Calculated properties

r2SCAN+U gives Fe2 Ga2 O8 V1 (P21/m, #11) a bulk modulus of 167 GPa.